| compound | symmetry | system | method | remark | result |
|---|---|---|---|---|---|
| Fe4Ni3Pt | #139 | - | EAM (force field) | - | compression modulus 159 GPa |
| TiNb4Ge3(101) slab | #140 | t_film = 11.2 Å | MS1 | doubtful: it includes the strain energy of another functional's geometry | surface formation energy 1.99 J/m² |
| TiCo2Al2 | #160 | Au-on-Co substitution (next to 6 Al and 6 Co), 1-in-14 replacement | vdW-DF2 | doubtful: it includes the strain energy of another functional's geometry | energy of substitution 0.37 eV |
| TiTaMoRu | #216 | Bi-on-Ta substitution, 1-in-8 replacement | DFT-HSE06 | - | density of states N(E) averaged over approximately EF ± 0.4 eV 0.628 states/eV per atom |
| CoGaGe(001) slab | #129 | t_film = 10.9 Å | PBEsol+DMFT | - | maximum dynamically screened moment of a d shell in the paramagnetic state 0.353 μ_B; max. instantaneous d moment 1.394 μ_B; quasiparticle mass enhancement factor m*/mb 1.571 |
| Hf2VC3 | I4/mmm | B substituting for C (next to 2 Hf and 4 V), 1 in 15 | DFT-r2SCAN | - | energy of substitution 0.19 eV |
| SrZn2AlSi(100) slab | #107 | t_film = 6.4 Å | SG4 | - | work function φ 3.59 eV |
| ordered CuAl0.5In0.5S2 | #5 | - | DFT-HSE06 | - | E_onset (α = 10 μm⁻¹) 3.373 eV; power reflection coefficient at 589 nm 19.23 %; index of refraction at 589 nm 2.562; imaginary refractive index (589 nm) 0.004; index of refraction at 193 nm 2.887; imaginary refractive index (193 nm) 1.279 |
| LuH2O2Cl | #62 | N-on-O substitution (site 1 of 2), 1-in-16 replacement | DFT-HSE06 | - | calculated widest DOS gap near the Fermi level EF 3.311 eV; calculated energy gap between occupied and unoccupied states 2.493 eV; total spin magnetic moment of the cell 1 μ_B |
| NbPtPd4 | Cmmm | (100) surface, 3.9 Å film | rev-vdW-DF2 | doubtful: it includes the strain energy of another functional's geometry | surface formation energy 2.13 J/m² |
| BaSr5O6 | C2/m | (010) surface, 11.0 Å film | DFT-HSE06 | - | calculated energy band gap 2.74 eV |
| CdSb6S8I4 | #2 | neutral Cd-on-I antisite (3-fold site), 38-atom supercell, referenced to the pure elements | DFT-r2SCAN | - | formation enthalpy 2.25 eV |
| Mg4YPt2 | #136 | neutral Pt-site vacancy, 28-atom supercell, referenced to the pure elements | rev-vdW-DF2 | doubtful: it includes the strain energy of another functional's geometry | formation enthalpy 2.54 eV |
| half-Heusler ScRhTe | - | Ru-on-Rh substitution, 1-in-8 replacement | MACE-MPA-0 (machine-learned potential) | - | energy of substitution 1.16 eV |
| Ca5Ge3 | #140 | neutral He interstitial defect, simulation box of 32 atoms | DFT-PBEsol | doubtful: the average over energy may be far from the value at the Fermi level itself, and can even change the other way | density of states N(E) averaged over approximately EF ± 0.4 eV 0.488 states/eV per atom |
| alpha′-Ag3In | Pm-3m | Ni substituting for Ag, 1 in 24 | DFT-HSE06 | doubtful | density of states N(E) averaged over approximately EF ± 0.4 eV 0.286 states/eV per atom |
| SrBiAsS6 | #149 | - | WC | - | average volume per atom 25.6 Å^3/atom |
| La4In2O | #139 | neutral La-site vacancy (next to 2 O), simulation box of 35 atoms | DFT-HSE06 | - | density of states N(E) averaged over approximately EF ± 0.4 eV 0.570 states/eV per atom |
| GeSb2Se2Te2(10-11) slab | #166 | t_film = 10.6 Å | DFT-r2SCAN | - | nearest-neighbor distance averaged over all atoms 2.711 angstrom; extent of the slab's atomic coordinates along the surface normal 11.40 angstrom; shortest interatomic distance 2.498 angstrom |
| Cr4AlTe8(001) slab | #216 | t_film = 11.1 Å | DFT-r2SCAN | - | total magnetic moment per atom 0.85 Bohr magnetons per atom |
| LaFeSi3 | #107 | neutral La-site vacancy, simulation box of 25 atoms | v2-sregTM | doubtful: the average over energy may be far from the value at the Fermi level itself, and can even change the other way | density of states N(E) averaged over approximately EF ± 0.4 eV 0.574 states/eV per atom |
| Ga3TeSeS | #8 | - | DFT (LDA) | - | average volume per atom 24.8 Å^3/atom |
| HfNb2V3N6 | #156 | Mo-on-Nb substitution (site 2 of 2), 1-in-8 replacement | DFT-r2SCAN | - | density of states N(E) averaged over approximately EF ± 0.4 eV 0.345 states/eV per atom |
| CsYMnBr6(11-20) slab | #149 | t_film = 10.5 Å | DFT (LDA) | - | total magnetic moment per atom 0.56 Bohr magnetons per atom |